Compound & Symmetry & System & Functional & Remark & Substitution energy [eV] \\
\hline
Pt$_2$Cu$_3$Al$_4$ & P2/m, no. 10 & Zn-on-Cu substitution (Zn$_{\mathrm{Cu}}$) (next to 5 Al, 2 Cu and 3 Pt), 1 in 12 & DFT (r2SCAN) & - & 0.24 \\
CaCu2Ga3 & P6/mmm & Pd substituting for Cu, 1 in 12 & DFT (r2SCAN) & - & -1.02 \\
magnesium peroxide & Pa$\bar{3}$, no. 205 & Ir-on-Mg substitution (Ir$_{\mathrm{Mg}}$), 1 in 8 & DFT (r2SCAN) & - & 6.68 \\
B-V2O5 & C2/c & Mo substituting for V, 1 in 12 & AM05 & doubtful: it includes the strain energy of another functional's geometry & 1.13 \\
Ga$_3$NAs$_2$ & C222$_1$, no. 20 & Ge-on-Ga substitution (Ge$_{\mathrm{Ga}}$) (next to 2 N), 1 in 12 & PBEsol+D3(BJ) & doubtful: it includes the strain energy of another functional's geometry & 1.25 \\
monoclinic Nb6C5 & C2/m & Ag substituting for Nb (site 2 of 2), 1 in 18 & SevenNet-l3i5 (machine-learned potential) & - & 4.27 \\
magnesium telluride & R$\bar{3}$m, no. 166 & Cd-on-Mg substitution (Cd$_{\mathrm{Mg}}$), 1 in 14 & DFT (LDA) & doubtful: it includes the strain energy of another functional's geometry & 1.01 \\
L12 TiPd$_3$ & - & Si-on-Pd substitution (Si$_{\mathrm{Pd}}$), 1 in 24 & DFT (r2SCAN) & - & 1.61 \\
keithconnite (Pd$_{20}$Te$_7$) & - & Pt-on-Pd substitution (Pt$_{\mathrm{Pd}}$) (site 3 of 4), 1 in 20 & DFT (PBEsol) & - & 0.50 \\
chalcopyrite copper gallium diselenide & - & Si-on-Ga substitution (Si$_{\mathrm{Ga}}$), 1 in 8 & PET-OMAD-S (machine-learned potential) & - & 1.24 \\
ordered Sn$_{0.0625}$Ge$_{0.375}$Si$_{0.5625}$ & Pm, no. 6 & Ga-on-Si substitution (Ga$_{\mathrm{Si}}$) (site 1 of 9), 1 in 18 & WC & doubtful: it includes the strain energy of another functional's geometry & 0.19 \\
ordered Cs$_{0.5}$Rb$_{0.5}$ZnP & P$\bar{3}$m1, no. 164 & K-on-Cs substitution (K$_{\mathrm{Cs}}$), 1 in 4 & PET-OMat-S (machine-learned potential) & - & -0.05 \\
ordered Sn$_{0.125}$Ge$_{0.25}$Si$_{0.625}$ & P3m1, no. 156 & Co-on-Si substitution (Co$_{\mathrm{Si}}$) (site 4 of 10), 1 in 30 & DFT (PBEsol) & - & 1.32 \\
ordered Mg$_{0.375}$Zn$_{0.625}$S$_{0.625}$Se$_{0.375}$ & Pm, no. 6 & In-on-Zn substitution (In$_{\mathrm{Zn}}$) (site 4 of 5), 1 in 10 & BLYP & doubtful: it includes the strain energy of another functional's geometry & 1.63 \\
ordered InP$_{0.625}$As$_{0.375}$ & Cm, no. 8 & Pb-on-In substitution (Pb$_{\mathrm{In}}$) (site 5 of 6), 1 in 16 & MS-PBEl & doubtful: it includes the strain energy of another functional's geometry & 1.28 \\
V$_3$Pd$_2$ & I4/mmm, no. 139 & Ta-on-vanadium substitution (Ta$_{\mathrm{V}}$) (13-fold site), 1 in 15 & hybrid DFT (HSE06) & - & -0.10 \\
Ti3NbZn8 & P3m1 & Ag substituting for Zn (site 1 of 4), 1 in 24 & r²SCAN+rVV10 & doubtful: it includes the strain energy of another functional's geometry & 0.71 \\
In$_5$AlSb$_6$ & P$\bar{4}$m2, no. 115 & Bi-on-Sb substitution (Bi$_{\mathrm{Sb}}$) (site 2 of 3), 1 in 24 & PET-OMat-S (machine-learned potential) & - & 0.37 \\
Y$_2$Cr$_2$C$_3$ & C2/m, no. 12 & B-on-C substitution (B$_{\mathrm{C}}$) (3-fold site), 1 in 12 & hybrid DFT (HSE06) & - & 0.17 \\
ScAlGe & P4/nmm, no. 129 & Ta-on-Sc substitution (Ta$_{\mathrm{Sc}}$), 1 in 8 & DFT (r2SCAN) & - & 1.30 \\
Ca$_2$IrCuN & P4/mmm, no. 123 & Sb-on-Ir substitution (Sb$_{\mathrm{Ir}}$), 1 in 6 & DFT (r2SCAN) & - & 1.67 \\
wurtzite ZnTe & P63mc & Ge substituting for Zn, 1 in 18 & DFT (r2SCAN) & - & 2.01 \\
AlB2-type YB2 & P6/mmm & O substituting for B, 1 in 16 & SevenNet-l3i5 (machine-learned potential) & - & -2.15 \\
Al6P2As3Sb & P3m1 & Sn substituting for As (site 3 of 3), 1 in 9 & DFT (r2SCAN) & - & 2.54 \\
molybdenum phosphide & P3m1, no. 156 & Ca-on-Mo substitution (Ca$_{\mathrm{Mo}}$), 1 in 18 & DFT (PBEsol) & - & 1.68 \\
A15 Mo3Al & Pm-3n & Mg substituting for Al, 1 in 8 & PET-OMAD-S (machine-learned potential) & - & 2.00 \\
B20 nickel monosilicide & P2$_1$3, no. 198 & Be-on-Ni substitution (Be$_{\mathrm{Ni}}$), 1 in 16 & DFT (r2SCAN) & - & 2.30 \\
iron disilicide & P4/mmm, no. 123 & Sc-on-Fe substitution (Sc$_{\mathrm{Fe}}$), 1 in 8 & DFT (PBEsol) & - & 2.94 \\
Sb$_3$Te$_2$ & R$\bar{3}$m, no. 166 & Se-on-Te substitution (Se$_{\mathrm{Te}}$), 1 in 26 & DFT (PBEsol) & - & -0.16 \\
HfCo$_2$NiSi$_5$ & P3m1, no. 156 & Sn-on-Si substitution (Sn$_{\mathrm{Si}}$) (site 5 of 5), 1 in 20 & SevenNet-0 (machine-learned potential) & - & 0.87 \\
Ni$_8$AgCu$_4$Sn$_3$ & Pmmm, no. 47 & Cd-on-Sn substitution (Cd$_{\mathrm{Sn}}$) (site 1 of 2), 1 in 6 & hybrid DFT (HSE06) & doubtful: it includes the strain energy of another functional's geometry & 1.08 \\
MnFe$_4$Al$_3$ & P4/mmm, no. 123 & Cd-on-Al substitution (Cd$_{\mathrm{Al}}$) (8-fold site), 1 in 12 & DFT (LDA) & doubtful: it includes the strain energy of another functional's geometry & 3.68 \\